DFT results

transition-state theory on rev-vdW-DF2//r2SCAN+rVV10 predicts that the reaction [C6H6N]* + GaMe3 → Me* + [C6H6N]GaMe2 (GaMe3 = trimethylgallium) at a full inhibitor layer of aniline (bound by aniline + OH* → C6H6N* + H2O; 4.2 per nm²) on amorphous HfO₂ film surface with an areal OH density of 6.7/nm² (1.19 nm² periodic slab, gas held at 10 Pa) (remark: not checked against measurements; from a constrained structure, not a true saddle; one patch of a glass that a learned potential made; with estimated vibrations) has a log10 of the site-normalised net rate (s⁻¹) at 150 °C, parallel reactions not considered of -21.3, a log10 of the site-normalised net rate (s⁻¹) at 250 °C, parallel reactions not considered of -18.0 and a log10 of the site-normalised net rate (s⁻¹) at 350 °C, parallel reactions not considered of -15.7.